1. fluorinated α-Al2O3(1-102), with 8.2 terminal F and 8.2 bridging F per nm², etch step *AlF + *O + HF(g) + H2O(g) → *AlF-F + *O-H + H2O(g), where F is shared with Al (HF splitting its H-F bond over AlF and O, with H2O as the proton's relay), at a site with one Al that starts bonded to O at 1.83, O at 1.85, O at 1.88, O at 1.94, O at 2.00 and F at 1.93 Å, 1.22 nm² cell: RPBE//r2SCAN+rVV10 (remark: not checked against measurements; other bonds change too; the surface is metastable, as it has a lower form) reaction energy (from the separated reactants to the separated products) 0.80 eV, reaction energy (from the separated reactants to the separated products, at the best site found) -0.23 eV